Within BEEF-vdW, GaMn4Sr2Si3 in Amm2, No. 38 is found to have a density of states within about 0.2 eV of the Fermi level of 0.560 states/eV per atom, a spin polarisation near the Fermi level of -25.14 % and a largest spin moment on one atom of 2.220 μB. wilkmanite (Ni3Se4) was studied in PBEsol, where its density of states within about 0.2 eV of the Fermi level equals 0.545 states/eV per atom.